## RbGaAl2Br8 (R-3)
r2SCAN+rVV10 results
magnitude of the Ga quadrupole coupling constant: 0.664 MHz
highest Ga NQR frequency: 0.332 MHz
main component V$_{zz}$ of the EFG tensor at Al: -0.23 ×10²¹ V/m²
quadrupole asymmetry parameter for aluminum: 0.00
magnitude of the Al quadrupole coupling constant: 0.830 MHz
highest Al NQR frequency: 0.249 MHz

## C15H13Cl3EuN3O (P-1)
r2SCAN+rVV10 results
formation energy per atom: -0.35 eV per atom